DFT results

[PET-OMAD-S (machine-learned potential)] Ag3Au2CuSn6 (space group R-3) (remark: doubtful: the cell and its end members may not have kept one structure): mixing energy relative to Au₅CuSn₆ and Ag₅CuSn₆ in the R-3 structure = -15.16 meV/atom